Computed values

1. clean Cu(100), tricarbonyl(trimethylenemethane)ruthenium adsorbed on a full inhibitor layer of butanethiol (bound by BuSH → C4H9S* + ½ H2; 5.9 per nm²), 1.01 nm² periodic slab, gas held at 10 Pa: transition-state theory on rev-vdW-DF2//r²SCAN+rVV10 (remark: not checked against measurements; with estimated vibrations) log10 of the equilibrium fractional coverage by the intact molecule at 250 °C, ignoring reactions -11.7